Calculated properties

Calculations on Bi1 Sb1 Sn1 (P3m1) with r2SCAN+rVV10 yield a principal EFG component V_zz at the Bi site of -0.58 ×10²¹ V/m², a η_Q(Bi) of 0.00, a size of the Bi NMR quadrupolar coupling C_Q of 5.88 MHz, a highest ν_NQR(Bi) of 0.980 MHz, a principal EFG component V_zz at the Sb site of 1.86 ×10²¹ V/m² and a η_Q(Sb) of 0.00. With r2SCAN meta-GGA, we obtain for CaLa2Au3 (Cmmm) a 5d-projected electron count per La site in the occupied bands of 2.4, an E_F-referenced center of mass of the occupied La 5d partial DOS of -2.49 eV, a 4f-projected electron count per La site in the occupied bands of 0.2, an E_F-referenced center of mass of the occupied La 4f partial DOS of -2.27 eV, a 5d-projected electron count per Au site in the occupied bands of 9.6 and an E_F-referenced center of mass of the occupied Au 5d partial DOS of -4.85 eV. Calculations on Cr1 F9 Tl3 Zn2 (C2/m) with HSE06 hybrid DFT yield a computed direct band gap of 3.04 eV and a computed band gap including spin-orbit coupling of 2.77 eV. Calculations on Al1 Ga1 S3 (Cmc2_1) with r2SCAN+rVV10 yield a size of the Al NMR quadrupolar coupling C_Q of 1.87 MHz and a highest ν_NQR(Al) of 0.540 MHz. Calculations on Cu2 Hf1 K2 Te4 (C222) with r2SCAN+rVV10 yield a size of the Hf NMR quadrupolar coupling C_Q of 472 MHz, a highest ν_NQR(Hf) of 101 MHz, a principal EFG component V_zz at the Te site of 16.1 ×10²¹ V/m² and a η_Q(Te) of 0.79. With r2SCAN+SOC, we obtain for Br6 In2 Tl1 Y1 (R3) a valence-band spin-splitting energy of 8 meV, a valence-band spin-splitting constant of 0.13 eV Å and a CB spin splitting of 140 meV. With HSE06 hybrid DFT, we obtain for B2 Se6 Sr1 (Cmc2_1) a computed energy gap of 2.68 eV. Calculations on La2 S1 Se1 (R-3m) with r2SCAN+rVV10 yield a shortest La–S bond length of 2.91 Å and a shortest La–Se bond length of 3.07 Å. With r2SCAN meta-GGA, we obtain for Mg2NiIr (P4/mmm) a size of the Ni NMR quadrupolar coupling C_Q of 6.32 MHz and a highest ν_NQR(Ni) of 3.16 MHz. With r2SCAN+rVV10, we obtain for K2 Pa1 Sc2 Se6 (C2/m) a shortest Sc–Se bond length of 2.73 Å, a shortest Pa–Se bond length of 2.85 Å and a shortest K–Se bond length of 3.24 Å. With r2SCAN meta-GGA, we obtain for Al2 Pd1 Rh1 Ti2 (P-6m2) a 3d-projected electron count per Ti site in the occupied bands of 2.9, an E_F-referenced center of mass of the occupied Ti 3d partial DOS of -1.81 eV, a 4d-projected electron count per Rh site in the occupied bands of 8.4, an E_F-referenced center of mass of the occupied Rh 4d partial DOS of -3.12 eV, a 4d-projected electron count per Pd site in the occupied bands of 9.3 and an E_F-referenced center of mass of the occupied Pd 4d partial DOS of -4.17 eV. Calculations on cubic barium bismuthate (Fm-3m) with r2SCAN meta-GGA yield a CIELAB lightness L* of 36, a CIELAB red-green coordinate a* of 21, a yellowness (b*) of -9 and a C* (CIELAB color) of 23.